DFT results

With HSE06 ΔSCF on r2SCAN+rVV10 geometries, we obtain for an N atom (in Cl3H2MoN; bonded to 2 H and Mo) of the adsorbed product of the step O-MoCl4* + NH3 → O-MoCl3(NH2)* + HCl (earlier: MoCl5 binds at O-H and loses Cl as HCl) on SiO$_{2}$(101) (α-cristobalite, single SiOH: 4.9 nm⁻²) (adsorbate coverage of 0.61 per nm²) (remark: its lab check passed, but had no case like this; the product may have lower forms) a binding energy E$_{b}$ of the nitrogen 1s level with respect to the vacuum level of the surface without adsorbates (calibrated to one measured line) of 404.52 eV.
Calculations on oxygen in an interstitial position ($\mathrm{O_{i}}$) in 2H-aluminium nitride (charge -1, spin 1/2, about Cs symmetry, nucleus: Al with 4 N at 1.84 to 1.89 Å, 3.68 Å from the atom with the most spin, mean of 2 alike) with HSE (remark: this charge is never the stable one; the isotropic part lacks core polarization) yield an isotropic ²⁷Al HFCC of 1.46 MHz and a ²⁷Al anisotropic hyperfine constant b (A∥ = a + 2b) of 1.04 MHz.
With HSE06 on r2SCAN geometries, we obtain for an O atom (bonded to 3 In and 1 Ga at 1.87 to 2.49 Å) in amorphous In-Ga-Zn oxide (In:Ga:Zn = 10:1:1) (defect-free, quenched sample 4) (remark: such values missed their lab check; a learned potential made the glass) a ¹⁷O NMR quadrupolar coupling parameter C_Q of 3.11 MHz.
Calculations on the CH$_{2}$NH$_{2}$* → CH$_{2}$* + NH$_{2}$* step on the Si-terminated PtSi(011) surface, indexed with b < a < c with harmonic transition-state theory on r2SCAN+rVV10//rev-vdW-DF2 (remark: the same calculation in rev-vdW-DF2 missed its lab check on barriers) yield a log10 k$_{fwd}$ (s⁻¹) at 200 °C of 6.4, a log10 k$_{fwd}$ (s⁻¹) at 300 °C of 7.6, a log10 k$_{fwd}$ (s⁻¹) at 400 °C of 8.5 and a common logarithm of the rate constant of the back reaction in s⁻¹ per site, at 300 °C and unit coverages of 0.9.
With rev-vdW-DF2//r2SCAN+rVV10, we obtain for the etch step (*Si)SiH2(OH) + H2O(g) → *SiH + SiH2(OH)2(g) (H2O breaking the last Si-Si back bond) on H-terminated Si(111) (one H per surface Si atom) (simulation box with 1.15 nm² in-plane area) (remark: not checked against measurements) an energy change on adsorption of the intact reactant (negative if bound) of -0.37 eV, an overall reaction energy (isolated reactants to isolated products) of -0.68 eV, an energy of reaction from infinitely separated reactants to surface-bound products prior to desorption of -0.85 eV and an E$_{des}$ of the gaseous product of 0.16 eV.
Calculations on the gas-phase reaction dmbd → CH3C(CH2)CCH2 + CH3 (dmbd: 2,3-dimethylbutadiene) with RPBE//PBE0-D3(BJ) yield a ΔH_298K of reaction of 324.1 kJ/mol.
With LAK, we obtain for Mg$_{2}$Ga$_{5}$ [I4/mmm, no. 139] (r2SCAN lattice parameters and atomic positions) a ρ₀λ product along a (constant mean free path approximation) of 16.9 ×10⁻¹⁶ Ω m², a c-axis ρ₀λ figure of merit in the constant-mean-free-path approximation of 30.3 ×10⁻¹⁶ Ω m² and a ρλ product (constant mean free path, from the direction-averaged conductivity) of 19.8 ×10⁻¹⁶ Ω m².
With r2SCAN+rVV10, we obtain for the etch reaction MgCl2(s) + CF3COOH(g) → MgCl(CF3COO)(g) + HCl(g) of MgCl$_{2}$ (bulk) [R-3m] an overall reaction energy per atom removed of 2.47 eV.
With LAK on r2SCAN geometries, we obtain for an H atom (of a hydroxyl; nearest O at 0.990 and 1.81 Å; its O has Zn at 1.92 Å (which has 3 O), Zn at 2.04 Å (5 O)) at an O vacancy holding two H (charge +2; as one H on metal and a hydroxyl; the missing O was bonded to 1 In, 1 Ga and 2 Zn; nearest metals Ga at 1.9 Å, Zn at 2.0 Å, Zn at 2.2 Å, In at 3.1 Å and Ga at 3.5 Å) in amorphous indium gallium zinc oxide with an atomic ratio of In:Ga:Zn = 1:3:6 (remark: such values missed their lab check, which had only other elements; a learned potential made the glass) a ²H C_Q of 0.222 MHz and an asymmetry parameter η of the electric field gradient tensor of 0.09.
Calculations on interstitial hydrogen in amorphous gallium zinc oxide (Ga:Zn = 1:1) with HSE06 (relaxed in HSE06) (remark: a learned potential made the glass; not checked against measurements) yield a σ(E$_{m}$,min) over sites, proton hop to another O, q = +1 of 0.29 eV.
Calculations on an O atom (bonded to 1 In, 1 Ga and 1 Zn at 1.83 to 2.10 Å) (the higher in coupling of 2 such) in amorphous InGaZnO4 (cooled at 3 K/ps) (defect-free, quenched sample 1) with r²SCAN (remark: such values missed their lab check; a learned potential made the glass) yield a ¹⁷O NMR quadrupolar coupling parameter C_Q of 4.91 MHz and an asymmetry parameter η of the electric field gradient tensor of 0.05.
With r2SCAN ΔSCF, we obtain for a Ga atom (neighbours O at 1.84, 1.87 and 1.94 Å; H at 1.61 Å; nearest metal Ga at 2.96 Å; 1.61 Å from the defect) at an O vacancy holding one H (charge +1; as H on metal; the missing O was bonded to 1 In and 2 Ga; nearest metals Ga at 1.7 Å, In at 2.0 Å, Ga at 2.8 Å, Ga at 2.9 Å and Ga at 3.3 Å) in amorphous In-Ga-Zn oxide (In:Ga:Zn = 2:3:1) (remark: not checked against measurements; a learned potential made the glass; without the cell's charged background, about 0.2 eV higher per unit of positive charge) a Ga 2p core-level binding energy shift relative to the Ga average in the defect-free film of 0.18 eV.
With scalar-relativistic r2SCAN, we obtain for an isolated neutral P–Ga atom pair (Ga → P (at rest), vs. E$_{lab}$, classical scattering on the repulsive part of V(r), lowest state found) (remark: not checked against measurements) a nuclear stopping cross section at 325 eV of 428 eV Å², a nuclear stopping cross section at 975 eV of 758 eV Å², a nuclear stopping cross section at 3251 eV of 1320 eV Å² and a nuclear stopping cross section at 9753 eV of 1850 eV Å².
With r2SCAN with HSE06 band edges, we obtain for Pt on Ge's site in zinc-blende GeSi [F-43m] (in the growth that favours it most, with chemical potentials relative to the elements of -1.38 eV for Pt and 0 eV for Ge) (remark: the defect may not keep this charge in a larger cell; not checked against measurements) a charge-state +2 formation energy (E$_{F}$ at the VB maximum) of 1.72 eV.
With r²SCAN, we obtain for fluorine on the carbon site neighboring phosphorus on the silicon site ($\mathrm{F_{C}}$–$\mathrm{P_{Si}}$) in 4H-carborundum (most stable configuration of each charge state) (remark: not checked against measurements) a (+/2+) defect level above the top of the valence band of 1.58 eV, a ∂(ε(+2/+1) − E$_{VBM}$)/∂P of 10 meV/GPa and a d[E$_{C}$ − ε(+2/+1)]/dP of -8 meV/GPa.
With HSE, we obtain for copper on the hafnium site ($\mathrm{Cu_{Hf}}$) in monoclinic hafnium(IV) oxide (charge 0, spin 1/2, about C1 symmetry, nucleus: Hf with 7 O at 2.04 to 2.25 Å, 3.49 Å from the atom with the most spin) (remark: hardly checked against measurements for such a metal; a lower, rearranged state exists; the isotropic part lacks core polarization) an isotropic hyperfine coupling constant of ¹⁷⁷Hf of -5.62 MHz and a ¹⁷⁷Hf anisotropic hyperfine parameter b (A∥ = a + 2b) of 0.35 MHz.